DFT results

| Compound | Symmetry | System | Theory | Remark | Magnetic moment [μB/atom] | expt. |
|---|---|---|---|---|---|---|
| spinel copper(II) gallate | Fd-3m | - | r²SCAN+D3(BJ) | - | 0.14 | - |
| Ni3In | Pm-3m | +1.2% uniaxial strain along [001] | GGA-PBEsol | - | 0.17 | - |
| Ti6Al2C | Fm-3m | - | LDA | - | 0.00 | - |
| MnAl (manganese aluminum) | Pm-3m | +2% biaxial strain in the (111) plane | HSE06 | - | 1.84 | - |
| Ba2LaRuO6 | R-3 | +2% uniaxial strain along [0001], other dimensions held | mBJ | not the ground state | 0.30 | - |
| HfNbMn2 | P4/mmm | - | BEEF-vdW | - | 0.11 | - |
| MoVS3Te | P3m1 | - | rVV10 | - | 0.13 | - |
| Gd3ScO | Pm-3m | +2.4% biaxial strain in the (001) plane | HSE06 | not the ground state | 4.95 | - |
| VInSbF6 | P3 | +2% biaxial strain in the (0001) plane | HSE12s | - | 0.33 | - |
| Sc3Co2Pd | P4/mmm | - | GGA-PBEsol | - | 0.07 | - |
| Ti2Ru | P-3m1 | - | MS-B86bl | - | 0.42 | - |
| L21 MnCo2Sn | - | +1.5% biaxial strain in the (001) plane | HSE06 | - | 1.88 | unstrained MnCo2Sn (Fm-3m): saturation moment per atom = 1.27 μB |
| NbRhCo4 | F-43m | - | HSE06 | - | 1.29 | - |
| TlCoCl3 (thallium cobalt trichloride) | P6_3/mmc | -0.8% biaxial strain in the (10-10) plane | GGA-PBEsol | - | 0.60 | - |
| MnSeF | P3m1 | +0.75% shear strain between [11-20] and [1-100] | MS-PBEl | - | 1.33 | - |
| TiFeNiAl | F-43m | - | LAK | - | 0.25 | - |
| CoAu3 | P4/mmm | - | r²SCAN | not the ground state | 0.53 | - |
| Pt7Ni2 | P-31m | - | PBEsol+SOC | - | 0.32 | - |
| L12 Pt3Ni | - | - | vdW-DF-C09 | doubtful | 0.31 | - |
| NiPd2Zn | Fm-3m | - | mBEEF | - | 0.24 | - |
| MnTiF6 | R-3 | - | HSE06 | - | 0.62 | - |
| FeWF6 | Fm-3m | - | HLE17 | - | 0.25 | - |
| NiCuAl2 | P4/mmm | on the lattice of NiPtAl2 | SCAN | - | 0.00 | - |
| Sr2Cr2OTe2F2 | I4/mmm | at 12 GPa | HSE06 | - | 0.89 | - |